First-principles data

| Compound | Symmetry | System | Theory | Result | experiment |
|---|---|---|---|---|---|
| dilithium cuprate | Immm, #71 | - | GGA-PBE | bulk modulus K 90 GPa | - |
| Ca2BC2 | I4/mmm, #139 | - | GGA-PBE | formation enthalpy -0.03 eV atom⁻¹ | - |
| ZrMnP | Pnma, #62 | - | r²SCAN | shear modulus μ 111 GPa; elastic modulus (E) 271 GPa | - |
| calcium fluorotitanate | R-3, #148 | - | r2SCAN+U | ρ 2.54 g/cm^3; E_hull (compound itself excluded from the hull) -54 meV atom⁻¹ | - |
| NaCuNb2S4 | R-3m | - | r²SCAN | magnetic moment per atom 0.00 μB per atom | - |
| LiRuO2F2 | I4_1md, #109 | transition: Néel | r2SCAN linear response, mean field | T_N^MFA (linear response) 1157 K | - |
| Ag2TeS3 | Cc, #9 | - | r2SCAN+rVV10 | formation enthalpy -0.05 eV atom⁻¹ | - |
| Cs2Cr7O16 | P-42m, #111 | - | r²SCAN | magnetic moment per atom 0.00 μB per atom | - |
| LuNi4B | P6/mmm, #191 | - | r²SCAN | shear modulus μ 86.7 GPa; elastic modulus (E) 225 GPa | - |
| CsSrBi | P4/nmm | - | GGA-PBE | theoretical direct gap E_g^dir 0.80 eV | - |
| K3CrS4 | Fmm2, #42 | - | GGA-PBE | magnetic moment per atom 0.12 μB per atom | - |
| VWB4 | P6/mmm, #191 | - | r²SCAN | atomic volume 8.2 Å³ per atom | - |
| LiUTaO6 | P312, #149 | - | r²SCAN | magnetic moment per atom 0.00 μB per atom | - |
| EuMgZn | Pnma, #62 | - | GGA-PBE | largest local moment 6.84 μ_B; volume magnetization μ_0M 1.11 T; abs(P(E_F)) 45 %; lowest energy among non-FM spin configurations, referenced to FM 5 meV per magnetic atom | - |
| NaRhH6 | Amm2 | - | r²SCAN | ρ 2.88 g/cm^3; E_hull (compound itself excluded from the hull) 134 meV atom⁻¹; cohesive energy (E_coh) 2.64 eV atom⁻¹ | - |
| Li2CrMn3As3 | C2/c | - | r²SCAN | magnetic moment per atom 0.00 μB per atom | - |
| Ti2Fe3Al | P6_3/mmc, #194 | - | r²SCAN | shear modulus μ 85 GPa; elastic modulus (E) 213 GPa | - |
| Fe2CoRh | Fm-3m | - | GGA-PBE | magnetic moment per atom 2.17 μB per atom | - |
| Li4SbS2Br3 | C2/m, #12 | - | HSE | theoretical direct gap E_g^dir 2.58 eV | - |
| Pa2Ru2Sn | P4/mbm, #127 | compare: mixture | PBEsol against the same mixture | E(compound) − E(competing-phase mixture) in PBEsol -33 meV atom⁻¹ | - |
| HgTl | Pm-3m, #221 | - | r²SCAN | ρ 11.94 g/cm^3; E_hull (compound itself excluded from the hull) 8 meV atom⁻¹; cohesive energy (E_coh) 1.29 eV atom⁻¹; N(E_F) 0.53 per eV per atom | - |
| KBeNbO4 | P63 | - | r2SCANh | theoretical direct gap E_g^dir 5.95 eV; ρ 3.15 g/cm^3; E_hull (compound itself excluded from the hull) 102 meV atom⁻¹ | - |
| CsCu3TiS4 | C2221 | - | HSE | theoretical direct gap E_g^dir 2.64 eV | - |
| Fe9O10 | P-1 | - | r2SCAN+U | largest local moment 3.91 μ_B; volume magnetization μ_0M 0.12 T; lowest energy among non-FM spin configurations, referenced to FM -69 meV per magnetic atom | Fe0.9O (alloy, Fm-3m): saturation magnetisation 0.276 T (low temperature, anomalous ferromagnetic-like off-stoichiometric sputtered film, antiferromagnetic in bulk, SQUID magnetometry) |
| MgNi3 | I4/mmm, #139 | - | r²SCAN | magnetic moment per atom 0.38 μB per atom | - |
| KCdP | P4/nmm | - | HSEsol | theoretical direct gap E_g^dir 1.27 eV; ρ 4.04 g/cm^3 | - |
| WBrCl2 | C2/c | - | r2SCAN+U+rVV10 | ρ 5.83 g/cm^3; E_hull (compound itself excluded from the hull) 88 meV atom⁻¹ | - |
| CdSiN2 | Pna2_1, #33 | - | r²SCAN | ρ 5.90 g/cm^3; E_hull (compound itself excluded from the hull) 17 meV atom⁻¹; cohesive energy (E_coh) 4.56 eV atom⁻¹ | - |
| PbCuTeO4 | Cc | - | r2SCAN+rVV10 | formation enthalpy -1.07 eV atom⁻¹ | - |
| La2PBr2 | R-3m, #166 | - | r2SCAN+rVV10 | formation enthalpy -2.07 eV atom⁻¹ | - |
| V4O7F6 | R3 | - | r2SCAN+U | ρ 2.99 g/cm^3 | - |
| AlSi4C4N | R3m | - | r²SCAN | r2SCAN-calculated ε_inf 6.04 | - |